First-principles data

Crystal & Space group & System & Theory & Remark & Result & experimental value \\
\hline
Lu2MoO6 & P321 & - & HSE06 & - & calculated least direct gap 3.81 eV & - \\
BiSbSe4 & Cm & temperature: 600, bands: hse06, carriers: electrons, doping: 19 & AMSET without the carriers' screening of phonons (r²SCAN's bands fitted to HSE06's, with spin-orbit coupling) & - & Seebeck coefficient with 10¹⁹ electrons per cm³ at 600 K by AMSET -394 μV/K; peak power factor with electrons at 600 K by AMSET 12.5 μW/(cm K²); peak power factor with electrons at 600 K by AMSET along the best axis 21.0 μW/(cm K²); ratio of the best axis's peak power factor with electrons at 600 K by AMSET to the worst axis's at that doping 4.0; peak figure of merit with electrons at 600 K for an assumed lattice 0.56 & - \\
Tl3In3Se2S4 & C2/m & (10-1) face & r2SCAN & - & surface energy 0.25 J/m2 & - \\
LaIr4Sn3Sb9 & R3 & - & r²SCAN+rVV10 & - & energy of formation -0.51 eV/atom & - \\
NbV2 & Fd-3m & - & r²SCAN+rVV10 & - & volume 15.0 Å³/atom & - \\
BiCu2O4 & I-4 & - & r²SCAN+U & - & volume 11.2 Å³/atom & - \\
LiAg2O3 & Pmmn & - & r2SCAN & - & bulk modulus 81 GPa & - \\
chromium dioxide (CrO2) & Pbcn & - & r²SCAN+rVV10 & - & density 5.04 g/cm³; energy above competing phases 34 meV/atom; cohesive energy 5.36 eV/atom; states at Fermi level 0.22 per eV per atom & CrO2 (P42/mnm): density = 4.9 g/cm³, cohesive energy = 5.16 eV per atom \\
germanium dioxide (GeO2) & Pbca & - & r2SCAN & - & net moment 0.00 μB/atom & - \\
LiAl2TaN4 & Pmn21 & (110) surface & r2SCAN & - & surface energy 1.60 J/m2 & - \\
NbW5B3 & Ima2 & (310) face & r²SCAN+rVV10 & - & surface energy 3.81 J/m2 & - \\
Ta2V4O9 & P321 & - & r²SCAN+U with independent particles and r²SCAN+U's gap & - & spread of the onset of absorption between polarisations 0.00 eV; electronic permittivity by independent particles 7.23; absorption coefficient at 589 nm 31.75 per μm; limiting solar efficiency of a film 50 nm thick 22.6 % & - \\
CuBeAuSnTe4 & I-4 & temperature: 300 & Boltzmann equation in r²SCAN+rVV10 & without scattering by electrons & mean lattice thermal conductivity at 300 K by the Boltzmann equation in r2SCAN 1.63 W/(m K); lattice thermal conductivity in its worst direction at 300 K by the Boltzmann equation in r2SCAN 1.41 W/(m K); ratio of the best direction's lattice thermal conductivity to the worst's at 300 K by the Boltzmann equation in r2SCAN 1.24 & - \\
Ta2CP & P63/mmc & - & r2SCAN & - & energy of formation -0.83 eV/atom & - \\
TlSe-type InGaTe2 & I4/mcm & - & HSE06 & - & calculated least direct gap 0.23 eV & - \\
Sc4CO3 & Pm-3m & - & r2SCAN & - & least plasma energy over polarisations 5.03 eV; ratio of the second-greatest to the greatest of the three principal plasma energies 1; share of sunlight that a flat surface absorbs 42 %; transmittance of daylight through a film 10 nm thick 76 %; plasmonic quality −ε1/ε2 at 633 nm 1.40; reflectance at 633 nm 61 % & - \\